Computed values

rev-vdW-DF2 run on hexagonal Sc-Ru-Ir-Al compound Sc3Ru2IrAl3(10-10) slab (P-62m), 11.7 Å thick film finished: density of electronic states g(E) within roughly 0.2 eV on either side of the Fermi level = 0.454 states/eV per atom